Computed values

MoBO₃ (Cmcm) by r²SCAN+U → free path beyond which half of the heat is carried at 300 K by the Boltzmann equation in r2SCAN+U 70.6 nm, share of the heat-carrying phonons' scattering that is by four-phonon collisions at 300 K by the Boltzmann equation in r2SCAN+U 5.9 %
NiSn(BO3)2 (R-3) by r²SCAN+U → free path beyond which half of the heat is carried at 300 K by the Boltzmann equation in r2SCAN+U 66.3 nm, share of the heat-carrying phonons' scattering that is by four-phonon collisions at 300 K by the Boltzmann equation in r2SCAN+U 3.3 %
orthorhombic Ti$_2$VO$_4$ (#43) by r²SCAN+U → free path beyond which half of the heat is carried at 300 K by the Boltzmann equation in r2SCAN+U 40.4 nm, share of the heat-carrying phonons' scattering that is by four-phonon collisions at 300 K by the Boltzmann equation in r2SCAN+U 2.8 %
monoclinic V$_3$Si$_2$O$_8$ (#7) by r²SCAN+U → free path beyond which half of the heat is carried at 300 K by the Boltzmann equation in r2SCAN+U 87.2 nm, share of the heat-carrying phonons' scattering that is by four-phonon collisions at 300 K by the Boltzmann equation in r2SCAN+U 1.5 %
tetragonal manganese(II) aluminate (MnAl$_2$O$_4$) (#91) by r²SCAN+U → free path beyond which half of the heat is carried at 300 K by the Boltzmann equation in r2SCAN+U 176.4 nm, share of the heat-carrying phonons' scattering that is by four-phonon collisions at 300 K by the Boltzmann equation in r2SCAN+U 3.0 %
tetragonal Mg$_{15}$NiO$_{16}$ (#123) by r²SCAN+U → free path beyond which half of the heat is carried at 300 K by the Boltzmann equation in r2SCAN+U 206.9 nm, share of the heat-carrying phonons' scattering that is by four-phonon collisions at 300 K by the Boltzmann equation in r2SCAN+U 4.6 %, rise in the lattice thermal conductivity in r2SCAN+U at 300 K with one isotope of each element 5.9 %
monoclinic Cu$_{13}$Mg$_6$Co$_3$RhSb$_3$O$_{26}$ (#5) by r²SCAN+U → free path beyond which half of the heat is carried at 300 K by the Boltzmann equation in r2SCAN+U 116.7 nm, mean lattice thermal conductivity with one isotope of each element at 300 K by the Boltzmann equation in r2SCAN+U 20.03 W/(m K), share of the heat-carrying phonons' scattering that is by four-phonon collisions at 300 K by the Boltzmann equation in r2SCAN+U 11.9 %, share of the lattice thermal conductivity in r2SCAN+U at 300 K that is left in grains of 50 nm 38 %
h-MnScO$_3$ by r²SCAN+U → free path beyond which half of the heat is carried at 300 K by the Boltzmann equation in r2SCAN+U 49.6 nm, share of the heat-carrying phonons' scattering that is by four-phonon collisions at 300 K by the Boltzmann equation in r2SCAN+U 3.5 %
monoclinic Cu$_2$Ti$_3$O$_8$ (#12) by r²SCAN+U → free path beyond which half of the heat is carried at 300 K by the Boltzmann equation in r2SCAN+U 14.7 nm, share of the heat-carrying phonons' scattering that is by four-phonon collisions at 300 K by the Boltzmann equation in r2SCAN+U 12.1 %
Y2Cu2O5 (Pnma) by r²SCAN+U → free path beyond which half of the heat is carried at 300 K by the Boltzmann equation in r2SCAN+U 76.4 nm, share of the heat-carrying phonons' scattering that is by four-phonon collisions at 300 K by the Boltzmann equation in r2SCAN+U 4.5 %
monoclinic SrW$_2$O$_6$ (#12) by r²SCAN+U → free path beyond which half of the heat is carried at 300 K by the Boltzmann equation in r2SCAN+U 22.4 nm, share of the heat-carrying phonons' scattering that is by four-phonon collisions at 300 K by the Boltzmann equation in r2SCAN+U 6.2 %
6H delafossite AgCoO2 (P63/mmc) by r²SCAN+U → free path beyond which half of the heat is carried at 300 K by the Boltzmann equation in r2SCAN+U 85.7 nm, mean lattice thermal conductivity with one isotope of each element at 300 K by the Boltzmann equation in r2SCAN+U 80.64 W/(m K), share of the heat-carrying phonons' scattering that is by four-phonon collisions at 300 K by the Boltzmann equation in r2SCAN+U 9.7 %
orthorhombic NaAg$_3$Bi$_2$Ni$_4$V$_6$O$_{24}$ (#24) by r²SCAN+U → free path beyond which half of the heat is carried at 300 K by the Boltzmann equation in r2SCAN+U 6.6 nm, share of the heat-carrying phonons' scattering that is by four-phonon collisions at 300 K by the Boltzmann equation in r2SCAN+U 20.8 %
monoclinic cobalt metagermanate (CoGeO$_3$) (#15) by r²SCAN+U → free path beyond which half of the heat is carried at 300 K by the Boltzmann equation in r2SCAN+U 65.6 nm, share of the heat-carrying phonons' scattering that is by four-phonon collisions at 300 K by the Boltzmann equation in r2SCAN+U 4.8 %
KFePtO4 (Pnma) by r²SCAN+U → free path beyond which half of the heat is carried at 300 K by the Boltzmann equation in r2SCAN+U 23.4 nm, share of the heat-carrying phonons' scattering that is by four-phonon collisions at 300 K by the Boltzmann equation in r2SCAN+U 7.7 %
monoclinic TiTaVO$_6$ (#7) by r²SCAN+U → free path beyond which half of the heat is carried at 300 K by the Boltzmann equation in r2SCAN+U 54.0 nm, share of the heat-carrying phonons' scattering that is by four-phonon collisions at 300 K by the Boltzmann equation in r2SCAN+U 4.7 %
rhombohedral La$_7$Mo$_7$O$_{30}$ (#148) by r²SCAN+U → free path beyond which half of the heat is carried at 300 K by the Boltzmann equation in r2SCAN+U 25.8 nm, share of the heat-carrying phonons' scattering that is by four-phonon collisions at 300 K by the Boltzmann equation in r2SCAN+U 5.2 %
rhombohedral nickelic sulfate (Ni$_2$(SO$_4$)$_3$) (#148) by r²SCAN+U → free path beyond which half of the heat is carried at 300 K by the Boltzmann equation in r2SCAN+U 29.2 nm, share of the heat-carrying phonons' scattering that is by four-phonon collisions at 300 K by the Boltzmann equation in r2SCAN+U 18.5 %